When the (010) surface of W2Si3Ge [Amm2] (6.9 Å film) is calculated with DFT (PBE), the work function is 4.34 eV.

We ran DFT (PBE) on the (100) surface of NiSi [Pmmn] (5.9 Å film) and found that its work function is 4.88 eV. As measured, NiSi (Pnma) has a work function of 4.84 eV.

We ran DFT (PBE) on B27 TiSi(100) surface (6.5 Å thick film) (remark: doubtful) and found that its work function is 2.97 eV.

When PdTiSi₂(010) surface [Pmc2₁] (14.3 Å thick film) is calculated with AM05, the work function is 4.50 eV.

When MoVN₂(112̄0) surface [P6₃/mmc] (5.6 Å thick film) is calculated with DFT (LDA), the work function is 4.26 eV.

When Pd₂YSb₂(100) surface [P4/nmm] (8.9 Å thick film) is calculated with r2SCAN+rVV10, the work function is 4.24 eV.

We ran DFT (PBE) on Sn₂GaY₂As(010) surface [Amm2] (4.4 Å thick film) and found that its work function is 3.31 eV.

We ran DFT (PBE) on fcc Pd(001) surface (13.8 Å thick film) and found that its work function is 5.11 eV. Measurements on Pd (Fm-3m) find a work function of 4.99 eV (value at 0 K, vacuum thermionic emission).